Calculated properties

- LiLa2FeO6 (R-3, rhombohedral), phosphorus-for-iron substitution, substitution level 1/4: DFT-r2SCAN (remark: not the ground state) unit cell dimension a 5.412 Å, cell parameter along the c axis 13.08 Å, average distance from the impurity site to the 6 nearest atoms 1.722 Å, relative change in volume per atom -1.376 %
- (11-20) YAgAl4Ge2 surface (R-3m, rhombohedral), 6.3 Å thick: DFT-PBEsol average DOS within approximately ±0.2 eV of the Fermi level 0.325 states/eV per atom
- Mn2CoSn (F-43m, cubic), titanium-for-manganese substitution (next to 4 Mn and 4 Sn), substitution level 1/16: r²SCAN+rVV10 (remark: doubtful: the run may have ended in a false, metastable or unconverged electronic or spin state) average DOS within approximately ±0.4 eV of the Fermi level 0.398 states/eV per atom, spin polarization around the Fermi energy 1.22 %, total spin magnetic moment of the cell 69 μ_B, maximum local spin moment 3.924 μ_B
- Ta2NbMo8 (C2/m, monoclinic): PET-OMat-S (machine-learned potential) lowest zone-center optical phonon frequency (negative if imaginary) 105.1 cm^-1
- TiNbMo2Al12 (I4/mmm, tetragonal), neutral molybdenum vacancy, 32-atom supercell, referenced to the pure elements: PET-MAD-S 1.6 (machine-learned potential) formation energy E_f 1.59 eV
- (110) rock-salt thulium arsenide surface, 6.1 Å thick: DFT-PBEsol (remark: doubtful) average DOS within approximately ±0.2 eV of the Fermi level 4.501 states/eV per atom
- (11-20) MgTiN2 surface (R-3m, rhombohedral), 10.5 Å thick: r²SCAN+D3(BJ)-ATM surface energy γ 2.89 J m-2
- Zn3In2Se6 (R3): PET-OMat-S+D3(BJ) (machine-learned potential) mean atomic volume 25.3 Å3/atom
- ScPd2Ga (P63/mmc, hexagonal): r²SCAN+D3(BJ) average DOS within approximately ±0.2 eV of the Fermi level 0.598 states/eV per atom
- CaFe2SiP (I4mm, tetragonal), neutral silicon vacancy, 25-atom simulation cell: DFT-r2SCAN (remark: doubtful: the cells may be in different spin or electronic states, so their differences needn't come from the stated change) average DOS within approximately ±0.4 eV of the Fermi level 0.521 states/eV per atom, total spin magnetic moment of the cell 10.06 μ_B
- Ta3MoAsP3 (Amm2, orthorhombic), neutral arsenic self-interstitial, 24-atom simulation cell: r²SCAN+SOC (remark: doubtful: the average over energy may be far from the value at the Fermi level itself, and can even change the other way) average DOS within approximately ±0.4 eV of the Fermi level 0.380 states/eV per atom
- 4Hb-tantalum diselenide (P63/mmc, hexagonal), yttrium-for-tantalum substitution (site 2 of 2), substitution level 1/12: r²SCAN+rVV10 average DOS within approximately ±0.4 eV of the Fermi level 0.509 states/eV per atom
- Mg2NbRh4In (P4/mmm), Pt substituting for Rh, 1 in 16: DFT-HSE06 average DOS within approximately ±0.4 eV of the Fermi level 0.263 states/eV per atom
- TaRh5Ga4 (P4/mmm, tetragonal): MACE-MPA-0 (machine-learned potential) lowest zone-center optical phonon frequency (negative if imaginary) 47.06 cm^-1
- (11-20) Nb3V4Sn2 surface (P-3m1, trigonal), 4.5 Å thick: r²SCAN+SOC (remark: doubtful: it includes the strain energy of another functional's geometry) surface energy γ 1.89 J m-2
- (0001) VIr3 surface (P63/mmc, hexagonal), 4.3 Å thick: BLYP work function 4.46 eV
- MgY2CoC (P4/mmm): WC (remark: doubtful: it includes the strain energy of another functional's geometry) enthalpy of formation -0.26 eV/atom
- ordered Na0.875Li0.125O (C2/m, monoclinic): DFT-PBEsol electron band mass 0.81 m₀
- Mg6ZnGa (Fmmm, orthorhombic), indium-for-magnesium substitution (next to 2 Ga, 8 Mg and 2 Zn), substitution level 1/24: optB88-vdW (remark: doubtful: it includes the strain energy of another functional's geometry) substitution energy -0.02 eV
- NiAu5Cu6 (Cmmm, orthorhombic), neutral gold vacancy (site 3 of 3), 36-atom supercell, referenced to the pure elements: N12 (remark: doubtful: it includes the strain energy of another functional's geometry) formation energy E_f 1.27 eV
- TiMo2Al2 (P4/mbm), (100) surface, 10.1 Å film: DFT-r2SCAN average DOS within approximately ±0.2 eV of the Fermi level 0.639 states/eV per atom
- NaAcPb2Se3S (Imm2): TASK directionally averaged hole effective mass (harmonic mean) 0.294 m₀
- Mg4ZrNb3N8 (R-3m, rhombohedral), neutral magnesium vacancy (site 1 of 2), 32-atom supercell, referenced to the pure elements: PET-MAD-S 1.6 (machine-learned potential) formation energy E_f 2.62 eV
- FePdNi2N (P4/mmm, tetragonal), manganese-for-iron substitution, substitution level 1/6: DFT-r2SCAN substitution energy -0.68 eV
- half-Heusler TiPtGe (F-43m), Nb substituting for Ti, 1 in 8: LAK (remark: doubtful: it includes the strain energy of another functional's geometry) substitution energy 1.63 eV
- InGeTe3, P substituting for Te in a sheet, 4.17% P: TM calculated widest band gap in the vicinity of the Fermi level 1.119 eV, calculated energy of the lowest unoccupied state relative to the highest occupied state 0.000 eV
- (100) YScIn2N4 surface (I-4m2, tetragonal), 4.7 Å thick: N12-SX calculated minimum direct band gap 2.042 eV
- NbPt2, (110) slab, with a thickness of about 10 Å: DFT-PBEsol work function 4.92 eV
- (100) ZrMoN surface (P4/nmm, tetragonal), 8.0 Å thick: DFT (LDA) average DOS within approximately ±0.2 eV of the Fermi level 0.725 states/eV per atom
- K2CuCoH6 (P-3m1), (11-20) surface, 5.6 Å film: DFT (LDA) conduction band minimum below the vacuum level 1.88 eV
- HgB2SnO6 (R-3, rhombohedral), neutral boron vacancy, 40-atom simulation cell: DFT-r2SCAN mean radial shift ⟨Δr⟩ of the defect's first neighbours (negative if inward) 0.019 Å, max. displacement of host atoms 0.070 Å
- MgZnSn3O8 (Cm, monoclinic), neutral zinc antisite on the tin site (site 2 of 2), 26-atom simulation cell: PBE0 calculated widest band gap in the vicinity of the Fermi level 2.300 eV, calculated energy of the lowest unoccupied state relative to the highest occupied state 1.424 eV, total spin magnetic moment of the cell 2 μ_B, maximum local spin moment 0.532 μ_B